Simulation summary

- a-InGaZnO4 (low density, 5.24 g/cc), O atom (bonded to 1 In and 3 Zn; 3.35 Å from the defect) at interstitial H (charge +1; as a hydroxyl; nearest metals Ga at 2.3 Å, Zn at 2.5 Å, In at 2.6 Å, Ga at 2.8 Å and Zn at 3.4 Å): HSE06 on r2SCAN geometries (remark: such values missed their lab check; a learned potential made the glass; includes a lasting rearrangement of the glass) quadrupole coupling C_Q of ¹⁷O -3.80 MHz